At the SOGGA level, Nb3Zn2 [I4/mmm, No. 139] (in the unit cell of Nb3Au2) shows a near-Fermi-level density of states (DOS, window half-width ≈ 0.2 eV) of 0.813 states/eV per atom.
At the PBEsol level, Cu5Li4 [I4/mmm, No. 139] (remark: doubtful) shows a near-Fermi-level density of states (DOS, window half-width ≈ 0.2 eV) of 0.340 states/eV per atom.
At the BEEF-vdW level, Ga3BN3P [Cm, No. 8] (at 9 GPa) shows a near-Fermi-level density of states (DOS, window half-width ≈ 0.2 eV) of 0.031 states/eV per atom.
At the LDA level, TaPd [P4/nmm] (-2% uniaxial strain along [100]) shows a near-Fermi-level density of states (DOS, window half-width ≈ 0.2 eV) of 0.581 states/eV per atom, an avg. Fermi velocity vF of 4.350 10⁵ m/s, a ΔE vs. the undeformed cell of 2.236 meV atom⁻¹ and a σ (uniaxial, tension positive) of -2.019 GPa.
According to HSEsol+SOC, Ti3MoCo2Si3 [Amm2, No. 38] (biaxially strained by +2% in the (001) plane, cell otherwise fixed) has a near-Fermi-level density of states (DOS, window half-width ≈ 0.2 eV) of 0.387 states/eV per atom.
According to r2SCAN, La2Cu2AlGa5 [Amm2] (+2.4% uniaxial strain along [001], other dimensions held) has a near-Fermi-level density of states (DOS, window half-width ≈ 0.2 eV) of 0.330 states/eV per atom, a ΔE vs. the undeformed cell of 4.716 meV atom⁻¹ and a σ (uniaxial, tension positive) of 3.095 GPa.
At the MS1 level, HfV3Mg2C2 [P3m1] (remark: doubtful: the average over energy may be far from the value at the Fermi level itself, and can even change the other way) shows a near-Fermi-level density of states (DOS, window half-width ≈ 0.2 eV) of 0.691 states/eV per atom.
At the MS2 level, Ag4In3Sn3 [P3m1, No. 156] shows a near-Fermi-level density of states (DOS, window half-width ≈ 0.2 eV) of 0.336 states/eV per atom.